CAM-B3LYP gives ferroelectric orthorhombic HfO2 (under uniaxial strain of -0.5% in the [100] direction) a calculated bandgap energy of 9.3 eV. Experimentally, unstrained HfO2 (monoclinic, P21/c) has a band gap of 5.8 eV.
HSEsol gives AgYSi (P63mc, No. 186) (lattice fixed to that of YAgGe) a calculated bandgap energy of 0.0 eV.